Zr on Y's site in YScSe3 in C2/m was studied in r²SCAN+rVV10 with HSE06 band edges, where its unpaired electrons (charge +1) equals 0.00 and its unpaired electrons (charge 0) equals 1. In-site Zr in wurtzite InP in P6_3mc was studied in r²SCAN+rVV10 with HSE06 band edges (remark: further charges may be stable), where its unpaired electrons (charge +1) equals 0.00 and its unpaired electrons (charge 0) equals 1. Within r²SCAN with HSE06 band edges, interstitial H in PdSeO4 in C2/c is found to have a unpaired electrons (charge +1) of 0.00, a unpaired electrons (charge 0) of 1 and a unpaired electrons (charge -1) of 0.00. A missing Ti atom in CaTi2O5 in Pbam (at (0, 0, 0.24) on a 4e lattice site) was studied in r²SCAN with HSE06 band edges (remark: further charges may be stable), where its unpaired electrons (charge +4) equals 2, its unpaired electrons (charge +3) equals 1, its unpaired electrons (charge +2) equals 0.00, its unpaired electrons (charge 0) equals 0.00, its unpaired electrons (charge -2) equals 0.00 and its unpaired electrons (charge -4) equals 0.00. Within r²SCAN with HSE06 band edges, B-site Be in Pb2(BO3)Br in P321 (remark: further charges may be stable) is found to have a unpaired electrons (charge 0) of 1 and a unpaired electrons (charge -1) of 0.00. Within r²SCAN with HSE06 band edges, Zn-site Mn in Cd3ZnO4 in Pmn2_1 (remark: further charges may be stable; Its formation energy is below zero at every Fermi level, so either the crystal takes up this defect in bulk, or a competing phase that would limit it isn't listed) is found to have a unpaired electrons (charge +3) of 2, a unpaired electrons (charge +2) of 3 and a unpaired electrons (charge +1) of 4. Within r²SCAN with HSE06 band edges, S-site N in MgBeS2 in I-42d is found to have a unpaired electrons (charge +2) of 1, a unpaired electrons (charge +1) of 0.00, a unpaired electrons (charge 0) of 1 and a unpaired electrons (charge -1) of 0.00. O-site S in ZnSeO3 in Pnma (on the 8d position, fractional coordinates 0.19, 0.08, 0.37) was studied in r²SCAN with HSE06 band edges (remark: further charges may be stable), where its unpaired electrons (charge +3) equals 1, its unpaired electrons (charge +2) equals 0.00, its unpaired electrons (charge 0) equals 0.00 and its unpaired electrons (charge -4) equals 0.00.